compound & case & functional & remark & reaction energy for incorporation (negative = exothermic) [eV] \\
\hline
bare GaSb(110) surface & reaction N (adatom) + Sb (top layer) → N (top layer) + Sb (adatom) (incorporation of an adatom), periodic surface cell, 1.58 nm² & rev-vdW-DF2//r²SCAN+rVV10 & not checked against measurements; includes a rearrangement of the surface & -0.75 \\
bare AlAs(110) surface & reaction N (adatom) + As (top layer) → N (top layer) + As (adatom) (incorporation of an adatom), periodic surface cell, 1.36 nm² & HSE06-D3(BJ)//r²SCAN+rVV10 & not checked against measurements; includes a rearrangement of the surface & -1.41 \\
clean Si(001)-2x1, As top layer & reaction Pb (adatom) + As (top layer) → Pb (top layer) + As (adatom) (incorporation of an adatom), periodic surface cell, 2.36 nm² & RPBE//r²SCAN+rVV10 & not checked against measurements & 1.10 \\